Q: What does r²SCAN ΔSCF on r²SCAN+rVV10 geometries give for a surface O atom (bonded to 3 Al, and to Ti of the adsorbate; 2.6 Å below the adsorbate-free surface's top heavy atom; one of 3 alike) beside the adsorbed product of the step O-H* + Ti(OiPr)4 → O-Ti(OiPr)3* + iPrOH on chlorinated α-Al₂O₃(0001), with 5.1 terminal Cl and 5.1 bridging OH per nm² (θ = 0.73 nm⁻²) (remark: its lab check passed, but had no case like this; the product may have lower forms)?
A: The core-level O 1s binding energy (from the vacuum level of the adsorbate-free surface, calibrated to one measured line) is 538.36 eV, the core-level O 1s binding-energy shift (relative to the substrate's own line) is 0.24 eV, the initial-state part of the O 1s shift (relative to the substrate's own line) is 0.62 eV and the final-state (screening) part of the O 1s shift (relative to the substrate's own line) is -0.38 eV.

Task: estimate the HSE06 ΔSCF on r²SCAN geometries result for a hydroxyl's O at interstitial H (charge +1) in amorphous indium gallium zinc oxide with an atomic ratio of In:Ga:Zn = 2:2:1 (remark: a learned potential made the glass; without the cell's charged background, about 0.2 eV higher per unit of positive charge; some sites include a lasting rearrangement of the glass).
Answer: core-level O 1s binding-energy shift (relative to its element's mean in the defect-free film, mean over the 4 sites where it's bonded to 3 In) 1.09 eV

Q: What does HSE06 on r²SCAN+rVV10 geometries give for single-layer SnS-type PbGeTe₂ with upper Ge/Te and lower Pb/Te atoms (relaxed from a polar start) (remark: not checked against measurements; another form is lower than the polar one)?
A: The valence band maximum relative to the vacuum above (at 0.80 of the way from Γ to X) is -5.002 eV and the conduction band minimum relative to the vacuum above (at 0.06 of the way from Y to S) is -3.600 eV.

Q: What does HSE06 on r²SCAN geometries give for a Ga atom (bonded to 4 O; 3.36 Å from the defect) at an O vacancy (charge +2; the missing O was bonded to 2 Ga and 1 Zn; nearest metals Zn at 2.8 Å, Ga at 2.9 Å, Ga at 3.0 Å, Zn at 3.0 Å and Ga at 3.3 Å) in a-GaZnO (Ga:Zn = 1:2) (remark: such values missed their lab check; a learned potential made the glass; includes a lasting rearrangement of the glass)?
A: The quadrupole coupling C_Q of ⁷¹Ga is -23.3 MHz.

Task: estimate the PW6B95-D3(BJ)//ωB97X-D3(BJ) result for the reactant complex of the gas-phase oxidative addition Ir(MeCp) + HBr → IrH(MeCp)Br (triplet state) (remark: not checked against measurements; strong spin-orbit coupling is left out).
Answer: enthalpy at 298 K relative to the separated reactants -94.1 kJ/mol

Task: estimate the harmonic transition-state theory on optB88-vdW//rev-vdW-DF2 result for the reaction Mo(C6H6)2* → Mo(cyclo[CCHCHCHCHCH])(C6H6)* + H* on Si-terminated tetragonal MoSi2(112) precovered with 19.4 Mo per nm² (1.65 nm² cell) (remark: the same calculation in rev-vdW-DF2 missed its lab check on clean surfaces' barriers; the surface itself rearranges; an adsorbed state may be short-lived; the barrier may be far too high, as the path may not begin at the reactant's lowest pose; may be too fast, as any rise to the separated fragments isn't counted).
Answer: log10 of the forward rate constant in s⁻¹ (200 °C) -2.1, log10 of the forward rate constant in s⁻¹ (300 °C) 0.6 and log10 of the forward rate constant in s⁻¹ (400 °C) 2.5

Q: What does RPBE//r²SCAN+rVV10 give for the reaction La(SCH3)2* + Cl* + CH3SH(g) → La(SCH3)3* + HCl(g) at a top La atom (originally bonded to 8 Cl) on LaCl₃ (10-10) surface (1.96 nm² supercell) (remark: not checked against measurements)?
A: The reaction energy of the ligand's uptake is 0.69 eV.

Q: What does RPBE on rescaled rev-vdW-DF2 geometries give for Zr in place of one Si atom 1.9 Å below the Si-terminated PtSi(011) surface (axes b < a < c) (remark: the same calculation in rev-vdW-DF2 missed its lab check on pure metals)?
A: The substitution energy (Zr taken from solid Zr, Si returned to solid Si) is 0.31 eV and the segregation energy (from the like site 5.1 Å deep, negative if this site is favored) is 0.02 eV.

Q: What does r²SCAN+rVV10 give for the reaction HF(g) → HF(surface, split or whole) on initially bare diamond(100), with symmetric dimers (2×1), after adsorbing 7.9 HF per nm² (1.01 nm² supercell) (remark: this method missed its lab check on metals; r2SCAN+rVV10's magnetism here may be an artefact)?
A: The mean reaction energy (from zero up to this coverage) is -3.29 eV and the mean reaction energy (from 4.0 per nm² up to this coverage) is -3.28 eV.

Task: estimate the DD-PBE0 on HSE06 geometries result for the (Crᵢ + Ga_Si) complex in diamond cubic silicon (space group Fd-3m) (charge 0, spin 5/2, about C3v symmetry, nucleus: Si with 3 Si at 2.34 to 2.39 Å, 1 Ga at 2.47 Å and 1 Cr at 2.74 Å, 2.74 Å from the atom with the most spin, mean of 3 alike).
Answer: net spin on the atom (in its Voronoi cell) 0.067 electrons

Q: What does transition-state theory on HSE06-D3(BJ)//r²SCAN+rVV10 give for the reaction (O)2SiH(NMe2)* + H2O → (O)2SiH(OH)* + HNMe2 (co-reactant's ligand exchange; following O-H* + SiH(NMe2)3 → O-SiH(NMe2)2* + HNMe2 and then O-H* + O-SiH(NMe2)2* → (O)2SiH(NMe2)* + HNMe2; the grafted Si is bonded to two O of the surface) on amorphous SiO2 with 4.1 OH per nm² (1.45 nm² cell) (remark: r2SCAN+rVV10 missed its lab check on barriers; one patch of a glass that a learned potential made)?
A: The log10 of the rate constant of crossing the barrier in s⁻¹ (from the adsorbed state, 300 °C) is 6.0 and the log10 of the rate constant of crossing the barrier in s⁻¹ (from the adsorbed state, 400 °C) is 6.8.

Task: estimate the HISS result for Zn_i point defect near the interface of a-Al₂O₃ on a-InGa₃Zn₂O₈ (0.7 Å into the amorphous InGa3Zn2O8 from interface 2, bonded to 4 O at charge +2, Fermi level at the VBM of amorphous InGa3Zn2O8, against hcp Zn) (remark: one site in one model; includes a wider rearrangement of the stack; a hybrid's energy for a metal is a doubtful reference; not checked against measurements).
Answer: formation energy (charge +2) -6.26 eV

Q: What does r²SCAN+rVV10 give for one Ar atom in amorphous phase of TiSi₂O₆ (most stable site in a single supercell, center 2.72 Å from the nearest unperturbed host atom, shortest guest–host distance d(Ar–O) = 2.95 Å) (remark: not checked against measurements; a learned potential made the glass; bonds of the glass change; counted from a lower form of the glass)?
A: The solution energy (from the free gas, negative if bound) is -0.04 eV and the zero-point correction to the solution energy is 0.02 eV.

Q: What does r²SCAN+rVV10 give for the ligand transfer F* + In(CH3)3 → CH3* + InF(CH3)2, which hands CH3 to a top Hf atom (originally bonded to 6 F) on amorphous HfF4 (1.39 nm² cell) (remark: not checked against measurements; one site of one small amorphous model)?
A: The adsorption energy before reaction (negative if bound) is -1.27 eV, the reaction energy (from the separated reactants to the separated products) is 0.98 eV, the reaction energy (from the separated reactants to the adsorbed products, before desorption) is -1.39 eV and the desorption energy of the gaseous product is 2.37 eV.

Task: estimate the r2SCAN meta-GGA result for cobalt aluminide (CoAl) (space group Pm-3m) (uniaxial tension along [111] superimposed on a constant hydrostatic tensile stress of 2 GPa, other stress components relaxed, stress and strain relative to the hydrostatic state) (remark: run without spin, though a magnetic state lies lower at the highest stress).
Answer: strain enthalpy (at 1% tensile strain) 1.2 meV/atom, strain enthalpy (at 2.5% tensile strain) 7.5 meV/atom, strain enthalpy (at 5% tensile strain) 28.0 meV/atom, strain enthalpy (at 7.5% tensile strain) 58.6 meV/atom, strain enthalpy (at 10% tensile strain) 96.7 meV/atom and strain enthalpy (at 12.5% tensile strain) 140.2 meV/atom

Task: estimate the B3LYP-D4/C-PCM result for the intermediate in the aqueous cleavage of the Si-C bond of Si(OH)3-CH2F (a cluster model of a low-k film, as made or after a plasma) by acid hydrolysis with H3O⁺ (3 further explicit waters, etchant at 1 mol/L, associative path; at this point: adduct).
Answer: Si-C distance (bond to the leaving group) 1.894 Å